Computed values

gamma-MoC in P-6m2 by HSEsol → density of states within about 0.4 eV of the Fermi level 0.162 states/eV per atom
Co5Se8 in I-4m2 by r2SCAN+rVV10 → density of states within about 0.4 eV of the Fermi level 0.560 states/eV per atom
hexagonal Ta<sub>2</sub>Fe<sub>3</sub>Sn in No. 194 by DFT-LDA → density of states within about 0.4 eV of the Fermi level 1.036 states/eV per atom, spin polarisation near the Fermi level 8.99 %, largest spin moment on one atom 1.731 μB
NbVGe2Sb2 in #99 by HISS+SOC → density of states within about 0.4 eV of the Fermi level 0.164 states/eV per atom
LiMgPtSb in F-43m, neutral Pt-on-Sb antisite, 32-atom cell by vdW-DF3-opt1 → density of states within about 0.4 eV of the Fermi level 0.207 states/eV per atom
rock salt InP by BLYP → density of states within about 0.4 eV of the Fermi level 0.536 states/eV per atom
hexagonal Gd<sub>2</sub>Ni<sub>12</sub>As<sub>7</sub> in No. 174 by r2SCAN meta-GGA → density of states within about 0.4 eV of the Fermi level 0.565 states/eV per atom, spin polarisation near the Fermi level -4.20 %, largest spin moment on one atom 7.108 μB
orthorhombic V<sub>5</sub>Pd in No. 65 by optPBE-vdW → density of states within about 0.4 eV of the Fermi level 1.111 states/eV per atom
tetragonal TaW<sub>3</sub>Mo<sub>2</sub> in No. 123, Fe on the W site (next to 4 Mo and 4 W), 1 in 12 by r2SCAN meta-GGA → density of states within about 0.4 eV of the Fermi level 0.482 states/eV per atom, spin polarisation near the Fermi level 10.35 %, net spin moment of the cell 2.261 μB, largest spin moment on one atom 2.673 μB
tetragonal Sr<sub>4</sub>ZnIn in No. 123, neutral Sr-site vacancy (13-fold site), 24-atom cell by DFT (PBEsol) → density of states within about 0.4 eV of the Fermi level 0.894 states/eV per atom
YGe in Pnma, Sb substituting for Ge, 1 in 16 by DFT (PBEsol) → density of states within about 0.4 eV of the Fermi level 0.482 states/eV per atom
tetragonal V<sub>3</sub>P in No. 82 by r2SCAN+D3(BJ)-ATM → density of states within about 0.4 eV of the Fermi level 0.786 states/eV per atom
tetragonal Ba<sub>2</sub>Nb<sub>5</sub>O<sub>9</sub> in No. 123 by DFT (PBEsol) → density of states within about 0.4 eV of the Fermi level 0.201 states/eV per atom
TiNi7 in Fm-3m, Mn substituting for Ti, 1 in 4 by DFT (PBEsol) → density of states within about 0.4 eV of the Fermi level 1.314 states/eV per atom, spin polarisation near the Fermi level -28.63 %, net spin moment of the cell 12.34 μB, largest spin moment on one atom 3.241 μB
PdCoO<sub>2</sub> delafossite, Ca on the Co site, 1 in 7 by WC (remark: doubtful) → density of states within about 0.4 eV of the Fermi level 0.523 states/eV per atom
CaNi8 in I4/mmm by DFT (PBEsol) → density of states within about 0.4 eV of the Fermi level 1.556 states/eV per atom, spin polarisation near the Fermi level -54.28 %, largest spin moment on one atom 0.535 μB
Mg2Sc3MnS8 in R-3m, Na substituting for Mg, 1 in 4 by HSE06 hybrid DFT → density of states within about 0.4 eV of the Fermi level 0.081 states/eV per atom, spin polarisation near the Fermi level 98.66 %, net spin moment of the cell 7 μB, largest spin moment on one atom 4.160 μB
Ba4Ir2O9 in P-3m1, Cl substituting for O (5-fold site), 1 in 18 by HSE06 hybrid DFT → density of states within about 0.4 eV of the Fermi level 0.069 states/eV per atom, spin polarisation near the Fermi level -81.91 %, net spin moment of the cell 7 μB, largest spin moment on one atom 0.994 μB
hexagonal AuAl in No. 187, In on the Al site, 3.7% In by HSE12s → density of states within about 0.4 eV of the Fermi level 0.262 states/eV per atom
tetragonal Ti<sub>2</sub>VCN<sub>2</sub> in No. 107 by DFT (PBEsol) → density of states within about 0.4 eV of the Fermi level 0.466 states/eV per atom
Ba2ScP2 in C2/c by r2SCAN meta-GGA → density of states within about 0.4 eV of the Fermi level 0.593 states/eV per atom
trigonal Au<sub>2</sub>Ag<sub>7</sub> in No. 162, Pt on the Ag site (next to 10 Ag and 2 Au), 1 in 21 by HSE06 hybrid DFT (remark: doubtful) → density of states within about 0.4 eV of the Fermi level 0.221 states/eV per atom
Ru7CoAl8 in Cmmm, neutral Co-on-Al antisite (next to 8 Ru), 32-atom cell by HISS → density of states within about 0.4 eV of the Fermi level 0.321 states/eV per atom, spin polarisation near the Fermi level -14.07 %, net spin moment of the cell 7.243 μB, largest spin moment on one atom 2.450 μB
monoclinic Au<sub>7</sub>Ag<sub>3</sub> in No. 12 by r2SCAN+rVV10 → density of states within about 0.4 eV of the Fermi level 0.252 states/eV per atom
Sr2MgCu3As4 in P-4m2, Al substituting for As (site 2 of 3), 1 in 16 by HSE06 hybrid DFT → density of states within about 0.4 eV of the Fermi level 0.138 states/eV per atom
D022 NbAl<sub>3</sub>, Na on the Al site (site 2 of 2), 6.67% Na by r2SCAN meta-GGA → density of states within about 0.4 eV of the Fermi level 0.348 states/eV per atom
orthorhombic Nb<sub>3</sub>Mo<sub>13</sub> in No. 38 by r2SCAN meta-GGA → density of states within about 0.4 eV of the Fermi level 0.517 states/eV per atom
MnPd7 in Fm-3m, neutral Pd vacancy (next to 12 Pd), 32-atom cell by HSE12 (remark: not the ground state) → density of states within about 0.4 eV of the Fermi level 0.363 states/eV per atom, spin polarisation near the Fermi level -64.65 %, largest spin moment on one atom 4.567 μB
monoclinic V<sub>5</sub>GaGe<sub>2</sub> in No. 15, neutral vanadium-site vacancy (6-fold site), 32-atom cell by r2SCAN+SOC → density of states within about 0.4 eV of the Fermi level 0.794 states/eV per atom
Sc3RuAg2 in P4/mmm by HISS → density of states within about 0.4 eV of the Fermi level 0.462 states/eV per atom
cubic ScZrCoZn in No. 216, Hf on the Zr site, 25% Hf by WC → density of states within about 0.4 eV of the Fermi level 0.807 states/eV per atom
cubic AuAl<sub>7</sub> in No. 225, Ge on the Al site (next to 12 Al), 1 in 56 by r2SCAN meta-GGA (remark: doubtful) → density of states within about 0.4 eV of the Fermi level 0.333 states/eV per atom